Computed values

| compound | case | theory | remark | result |
|---|---|---|---|---|
| amorphous In-Zn oxide (In:Zn = 1:3) | O atom (bonded to 2 In and 1 Zn; to 2 In and 2 Zn without the defect; 1.67 Å from the defect) at interstitial H (charge +1; as a hydroxyl; nearest metals Zn at 2.4 Å, Zn at 2.5 Å, Zn at 2.6 Å, In at 2.7 Å and Zn at 2.8 Å) | LAK on r2SCAN geometries | such values missed their lab check; a learned potential made the glass; includes a lasting rearrangement of the glass | C_Q (e²qQ/h) of ¹⁷O -2.97 MHz |
| am-InGaZnO4 | O atom (bonded to 1 Ga and 3 Zn; 3.17 Å from the defect) at an O vacancy (charge +2; the missing O was bonded to 3 In and 1 Zn; nearest metals Zn at 1.7 Å, In at 2.2 Å, In at 2.3 Å, Ga at 3.1 Å and Ga at 3.3 Å) | r2SCAN | such values missed their lab check; a learned potential made the glass; includes a lasting rearrangement of the glass | C_Q (e²qQ/h) of ¹⁷O -3.19 MHz; quadrupole asymmetry parameter η 0.81 |
| amorphous In2O3 | O atom (bonded to 4 In; 2.81 Å from the defect) at interstitial H (charge +1; as a hydroxyl; nearest metals In at 2.4 Å, In at 2.4 Å, In at 2.8 Å, In at 2.9 Å and In at 3.3 Å) | LAK on r2SCAN geometries | such values missed their lab check; a learned potential made the glass | C_Q (e²qQ/h) of ¹⁷O 2.30 MHz |
| am-Ga2O3 | O atom (bonded to 3 Ga; 3.20 Å from the defect) at interstitial H (charge -1; as a hydroxyl; nearest metals Ga at 2.4 Å, Ga at 2.4 Å, Ga at 2.8 Å, Ga at 3.0 Å and Ga at 3.3 Å) | LAK on r2SCAN geometries | such values missed their lab check; a learned potential made the glass; metals trap two of the electrons, and in HSE06 such forms are almost never as stable as charge +1; includes a lasting rearrangement of the glass | C_Q (e²qQ/h) of ¹⁷O 5.21 MHz |
| amorphous In-Ga-Zn oxide (In:Ga:Zn = 2:1:1) | O atom (bonded to 4 In at 2.16 to 2.40 Å), defect-free, quenched sample 4 | HSE06 on r2SCAN geometries | such values missed their lab check; a learned potential made the glass | C_Q (e²qQ/h) of ¹⁷O -2.53 MHz |
| amorphous phase of In-Ga-Zn-O with 4:1:1 cation stoichiometry | O atom (bonded to 3 In and 1 Zn; 3.12 Å from the defect) at an O vacancy (charge 0; the missing O was bonded to 4 In; nearest metals In at 1.6 Å, In at 2.0 Å, In at 2.2 Å, In at 2.6 Å and Ga at 3.7 Å) | HSE06 on r2SCAN geometries | such values missed their lab check; a learned potential made the glass; it may ionize in a larger cell | C_Q (e²qQ/h) of ¹⁷O 2.49 MHz |
| amorphous In-Ga mixed oxide with a molar In-to-Ga ratio of 1:1 | O atom (bonded to 3 In and 1 Ga at 1.91 to 2.27 Å), defect-free, quenched sample 2 | r2SCAN | such values missed their lab check; a learned potential made the glass | C_Q (e²qQ/h) of ¹⁷O -0.95 MHz; quadrupole asymmetry parameter η 0.42 |
| amorphous phase of In-Ga-Zn-O with 2:1:2 cation stoichiometry | O atom (bonded to 2 In and 2 Zn at 1.91 to 2.24 Å), defect-free, quenched sample 2 | HSE06 on r2SCAN geometries | such values missed their lab check; a learned potential made the glass | C_Q (e²qQ/h) of ¹⁷O -2.86 MHz |